DFT results

bare Mo(110) slab, surface Mo atom (bonded to 10 Mo, and to O of the adsorbate; 0.2 Å above the adsorbate-free surface's top heavy atom) beside intact adsorbed benzaldehyde, 0.89 nm⁻² coverage; r²SCAN+rVV10; smallest bond length d(Mo–Mo) 2.69 Å; largest bond length d(Mo–Mo) 3.23 Å; length of the Mo-O bond to the adsorbed species 1.98 Å